## tetragonal calcium disilicide, cell and coordinates from the r²SCAN meta-GGA
PBEsol + Boltzmann transport with a constant mean free path results
remark: the same calculation in r2SCAN missed its lab check
295 K ordinary Hall coeff. (low field, B along a, − for electrons, + for holes): 0.836 ×10⁻¹⁰ m³/C
low-field ordinary Hall coefficient RH at 295 K for B ∥ c: 1.29 ×10⁻¹⁰ m³/C
directionally averaged low-field Hall coefficient R0 at T = 295 K: 0.986 ×10⁻¹⁰ m³/C

## Ti2AlC MAX phase, cell and coordinates from the r²SCAN meta-GGA
PBEsol + Boltzmann transport with a constant mean free path results
remark: the same calculation in r2SCAN missed its lab check; so anisotropic that a polycrystal's value can lie far from the mean
295 K ordinary Hall coeff. (low field, B along a, − for electrons, + for holes): -1.75 ×10⁻¹⁰ m³/C
low-field ordinary Hall coefficient RH at 295 K for B ∥ c: 2.15 ×10⁻¹⁰ m³/C
directionally averaged low-field Hall coefficient R0 at T = 295 K: -0.453 ×10⁻¹⁰ m³/C

## PtIn2 in Fm-3m, cell and coordinates from the r²SCAN meta-GGA
r2SCAN + Boltzmann transport with a constant mean free path results
remark: this method missed its lab check
low-field ordinary Hall constant at 295 K (positive if hole-like): 0.646 ×10⁻¹⁰ m³/C

## Hf2Au in I4/mmm, cell and coordinates from the r²SCAN meta-GGA
r2SCAN + spin-orbit coupling + Boltzmann transport with a constant relaxation time results
remark: the same calculation in r2SCAN missed its lab check on Hall coefficients for a constant mean free path
295 K ordinary Hall coeff. (low field, B along a, − for electrons, + for holes): 8.72 ×10⁻¹⁰ m³/C
low-field ordinary Hall coefficient RH at 295 K for B ∥ c: 1.63 ×10⁻¹⁰ m³/C
directionally averaged low-field Hall coefficient R0 at T = 295 K: 6.36 ×10⁻¹⁰ m³/C

## LiPtIn2 in Fm-3m, cell and coordinates from the r²SCAN meta-GGA
HSE06 + Boltzmann transport with a constant relaxation time results
remark: the same calculation in r2SCAN missed its lab check on Hall coefficients for a constant mean free path
low-field ordinary Hall constant at 295 K (positive if hole-like): 1.69 ×10⁻¹⁰ m³/C

## NaTl in P63/mmc, r2SCAN structure
r2SCAN + spin-orbit coupling + Boltzmann transport with a constant relaxation time results
remark: the same calculation in r2SCAN missed its lab check on Hall coefficients for a constant mean free path; its Fermi surface is small, so slight doping could change this greatly; so anisotropic that a polycrystal's value can lie far from the mean
295 K ordinary Hall coeff. (low field, B along a, − for electrons, + for holes): -302 ×10⁻¹⁰ m³/C
low-field ordinary Hall coefficient RH at 295 K for B ∥ c: -351 ×10⁻¹⁰ m³/C
directionally averaged low-field Hall coefficient R0 at T = 295 K: -319 ×10⁻¹⁰ m³/C

## YCuIn in P-62m, r2SCAN structure
PBEsol + Boltzmann transport with a constant mean free path results
remark: the same calculation in r2SCAN missed its lab check; so anisotropic that a polycrystal's value can lie far from the mean
295 K ordinary Hall coeff. (low field, B along a, − for electrons, + for holes): 1.73 ×10⁻¹⁰ m³/C
low-field ordinary Hall coefficient RH at 295 K for B ∥ c: 15.2 ×10⁻¹⁰ m³/C
directionally averaged low-field Hall coefficient R0 at T = 295 K: 6.24 ×10⁻¹⁰ m³/C

## SrIn2 in P63/mmc, r2SCAN structure
r2SCAN + Boltzmann transport with a constant relaxation time results
remark: this method missed its lab check on Hall coefficients for a constant mean free path; the mean Hall coefficient's sign depends on the scattering that is assumed; may not be converged; so anisotropic that a polycrystal's value can lie far from the mean
295 K ordinary Hall coeff. (low field, B along a, − for electrons, + for holes): 82.1 ×10⁻¹⁰ m³/C
low-field ordinary Hall coefficient RH at 295 K for B ∥ c: -10.8 ×10⁻¹⁰ m³/C
directionally averaged low-field Hall coefficient R0 at T = 295 K: 51.1 ×10⁻¹⁰ m³/C

## Sr3In4Pb in Cmcm, r²SCAN geometry, a < b < c setting
r2SCAN + spin-orbit coupling + Boltzmann transport with a constant relaxation time results
remark: the same calculation in r2SCAN missed its lab check on Hall coefficients for a constant mean free path; the mean Hall coefficient's sign depends on the scattering that is assumed; so anisotropic that a polycrystal's value can lie far from the mean
295 K ordinary Hall coeff. (low field, B along a, − for electrons, + for holes): -30.7 ×10⁻¹⁰ m³/C
295 K ordinary Hall coeff. (low field, B along b, − for electrons, + for holes): 4.24 ×10⁻¹⁰ m³/C
low-field ordinary Hall coefficient RH at 295 K for B ∥ c: 73.4 ×10⁻¹⁰ m³/C
directionally averaged low-field Hall coefficient R0 at T = 295 K: 15.6 ×10⁻¹⁰ m³/C

## LuPd2Ge in Pnma, r²SCAN geometry, cell setting with c < b < a
PBEsol + Boltzmann transport with a constant relaxation time results
remark: the same calculation in r2SCAN missed its lab check on Hall coefficients for a constant mean free path
295 K ordinary Hall coeff. (low field, B along a, − for electrons, + for holes): -10.7 ×10⁻¹⁰ m³/C
295 K ordinary Hall coeff. (low field, B along b, − for electrons, + for holes): -5.25 ×10⁻¹⁰ m³/C
low-field ordinary Hall coefficient RH at 295 K for B ∥ c: -6.58 ×10⁻¹⁰ m³/C
directionally averaged low-field Hall coefficient R0 at T = 295 K: -7.51 ×10⁻¹⁰ m³/C

## In3Te4 in R-3m, cell and coordinates from the r²SCAN meta-GGA
r2SCAN + Boltzmann transport with a constant mean free path results
remark: this method missed its lab check; without dispersion, so weakly bound layers or chains may lie too far apart; so anisotropic that a polycrystal's value can lie far from the mean
295 K ordinary Hall coeff. (low field, B along a, − for electrons, + for holes): -31.2 ×10⁻¹⁰ m³/C
low-field ordinary Hall coefficient RH at 295 K for B ∥ c: -14.6 ×10⁻¹⁰ m³/C
directionally averaged low-field Hall coefficient R0 at T = 295 K: -25.7 ×10⁻¹⁰ m³/C

## SrNi2Sb2 in I4/mmm, cell and coordinates from the r²SCAN meta-GGA
r2SCAN + spin-orbit coupling + Boltzmann transport with a constant mean free path results
remark: the same calculation in r2SCAN missed its lab check
295 K ordinary Hall coeff. (low field, B along a, − for electrons, + for holes): 2.16 ×10⁻¹⁰ m³/C
low-field ordinary Hall coefficient RH at 295 K for B ∥ c: -0.242 ×10⁻¹⁰ m³/C
directionally averaged low-field Hall coefficient R0 at T = 295 K: 1.36 ×10⁻¹⁰ m³/C